Computed values

formula & case & theory & remark & result \\
\hline
Cl⁺ fragment ion production via e⁻ + OsOCl → OsO + Cl⁺ + 2e⁻ in the gas phase & - & ωB97M-V//ωB97X-D3(BJ) & not checked against measurements; a ground state's spin is unsure; spin-contaminated; lacks the spin-orbit correction & thermochemical onset at 0 K 17.45 eV \\
H/Si0.5Ge0.5(100)-(2×1) with two H per dimer, one on each atom & F atom (in F2Si; bonded to Si; one of 2 alike) of reacted SiF2 (inserted into a surface Ge-Si bond), coverage 0.82 per nm² & PBEsol ΔSCF on r²SCAN+rVV10 geometries & not checked against measurements; one random arrangement of the alloy; other products may be lower & F 1s core-level shift with respect to Si-bound F in gaseous SiF2 -2.54 eV \\
Ge(110) surface with each topmost Ge atom bonded to one H atom & etch step (*Ge)(*GeH)2GeH + HF(g) → (*Ge)(*GeH)GeHF + *GeH2 (HF breaking the Ge-Ge chain bond), 1.36 nm² cell & HSE06-D3(BJ)//r²SCAN+rVV10 with a ωB97M-V cluster correction & r2SCAN+rVV10 missed its lab check on barriers & Ea (from the adsorbed state) 2.12 eV; transition-state energy relative to the separated reactants 1.99 eV; Ea,rev 1.46 eV \\
vacant O site in low-density amorphous InGaZnO4 (mass density 4.75 g/cm³) & mean over samples & DD-PBE0 + transition-state theory with r²SCAN prefactors & a learned potential made the glass; not checked against measurements & effective activation energy of defect diffusion, charge state +2, 100 to 400 °C 1.69 eV \\